Calculated properties

formula  case  method  remark  Al 2p binding energy shift with respect to the pristine bulk [eV]
sapphire (Al2O3)  pair made of F incorporated on the O sublattice and a vacancy on the Al sublattice, charge -2, atom: Al with 5 O at 1.84 to 1.93 Å and 1 F at 2.09 Å, 2.1 Å from the defect  HSE06 ΔSCF on r²SCAN geometries  such values missed their lab check, which had only other elements  -0.72